cubic S2Sn (Fd-3m) | DFT (PBE) | lowest optical phonon at the zone centre (negative if imaginary): 58.65 cm⁻¹
C54 Si2Ti, biaxially strained by +0.5% in the (001) plane | DFT (PBEsol) | calculated band gap: 0.00 eV; vs experiment: unstrained Si2Ti (face-centred orthorhombic, Fddd): band gap = 0 eV (a metal, no gap)